crystal	system	method	remark	log10 γ (reaction probability per gas-phase collision with the surface, no blocking by the layer, 300 °C)
HCHO* → HCO* + H* on Ir(111) precovered with 7.8 CO/nm²	1.03 nm² cell	harmonic transition-state theory on RPBE//rev-vdW-DF2	the layer rearranges into a higher form than its reference, and a lower one may exist; any barrier to entering the layer is left out; the saddle is mainly another motion than the bond's breaking	-10.5
reaction Rh(EtCp)(cod)* → Rh(cod)* + (EtCp)* on Rh(111) precovered with 5.7 CO per nm²	1.57 nm² cell, cod: 1,5-cyclooctadiene	harmonic transition-state theory on r2SCAN+rVV10//rev-vdW-DF2	the same calculation in rev-vdW-DF2 missed its lab check on clean surfaces' barriers; any barrier to entering the layer is left out; the saddle is mainly another motion than the bond's breaking; the slab's lower magnetic state isn't used; may be too fast, as any rise to the separated fragments isn't counted	0.0
SiH4* dissociation into SiH3* and H* on Si-terminated NbSi2(10-12) with 16.3 preadsorbed F atoms per nm²	1.53 nm² cell	harmonic transition-state theory on optB88-vdW//rev-vdW-DF2	the same calculation in rev-vdW-DF2 missed its lab check on clean surfaces' barriers; the layer has a lower arrangement that the search missed; the surface itself rearranges; the layer rearranges into a higher form than its reference, and a lower one may exist; may include a further rebuilding of the surface	-14.8
elementary step (CH3)2NNH2* → N(CH3)2* + NH2* over Ru(0001) in the presence of 2.0 preadsorbed CH2CHCHCH2 species per nm²	1.02 nm² cell	harmonic transition-state theory on rev-vdW-DF2	this method missed its lab check on clean surfaces' barriers; any barrier to entering the layer is left out; may be too fast, as any rise to the separated fragments isn't counted	0.0